DFT results

When HgAg2SiTeSe3 (Cm, #8) is calculated with r²SCAN and r²SCAN+rVV10, the high-frequency dielectric constant is 9.49, the optical refractive index is 3.08, the refractive index anisotropy (Δn) is 0.132, the electronic zero-frequency reflectivity R(0) is 0.260, the clamped-ion polarisability is 37.3 Å³ per formula unit and the highest polar LO phonon frequency is 425 cm^-1.
When silver cadmium indium sulfide (AgCd2InS4) (I-42m, #121) is calculated with HSE06 hybrid DFT, the high-frequency dielectric constant is 5.48, the optical refractive index is 2.34, the refractive index anisotropy (Δn) is 0.012, the electronic zero-frequency reflectivity R(0) is 0.161 and the clamped-ion polarisability is 28.2 Å³ per formula unit.